Formula; System; Functional; Remark; Vertical distance between the outermost film cations and the electrode's surface plane [Å]; First-layer buckling of the electrode [Å]; Electrode Bader charge (half nearest the interface) [e/nm²]; Average Bader charge of the film's outermost O atoms [e]; Maximum height of the film's O atoms above its outermost cation plane [Å]
shorted capacitor of tetragonal (P4mm) BaTiO3 (001) between Ru(0001) electrodes; 11 cation planes thick, ending in TiO2, hcp Ru strained to fit the film, abrupt single-domain model, at the interface that the polarization points away from; r2SCAN+rVV10; not checked against measurements; 2.28; 0.24; 1.69; -1.20; 0.23